Simulation summary

Formula	Space group	Case	Functional	Remark	Specific surface energy [J/m²]
Y₂In(101̄0) slab	P6₃/mmc, hexagonal	t_film = 4.6 Å	DFT (PBE)	doubtful: it includes the strain energy of another functional's geometry	1.16